| Compound | Space group | Functional | Remark | Electron effective mass m* [m_e] |
|---|---|---|---|---|
| ordered AlAs₀.₇₅Sb₀.₂₅ | P4̄m2, tetragonal | MS-B86bl | - | 0.24 |
| LiNa2CuO2 | I4/mmm | DFT-PBEsol | doubtful | 2.62 |